Computed values

When CdSe3Zn2 [P3m1] (1.5 GPa) is calculated with PBEsol, the volume per atom is 23.6 A^3/atom.
When SeTeZr [F-43m] is calculated with PBEsol (remark: doubtful: two programs disagree under PBEsol), the volume per atom is 27.9 A^3/atom.
When ZnSnP2 [P-4m2] is calculated with PET-OMat-S (machine-learned potential), the volume per atom is 23.2 A^3/atom.
When CaRhSn3 [I4mm] is calculated with BEEF-vdW, the volume per atom is 26.2 A^3/atom.
When Ga5Sb3Te3 [Pmm2] is calculated with HSE06, the volume per atom is 30.7 A^3/atom.
We ran HSE06 on BPd [Cmcm] and found that its volume per atom is 10.3 A^3/atom.
We ran PBEsol on O2Ti3VZr2 [Imm2] and found that its volume per atom is 14.0 A^3/atom.
When N3Ta2V [P-62c] is calculated with OFR2, the volume per atom is 10.7 A^3/atom.